Compound; Symmetry; Case; Theory; Result
InAl3As4; P-43m; interstitial F, an ordered alloy; DD-RSH-CAM; "d_min(F–Al), q = +1 1.73 Å; d_min(F–Al), q = -1 1.95 Å"
ordered AlSb0.5As0.5; #115; fluorine incorporated on the arsenic sublattice, ordered alloy; HSE06 hybrid DFT; "d_min(F–Al), q = +2 1.89 Å; distance of the F atom from the lattice site, charge +2 1.11 Å; d_min(F–Al), q = 0 1.88 Å; distance of the F atom from the lattice site, charge 0 1.36 Å"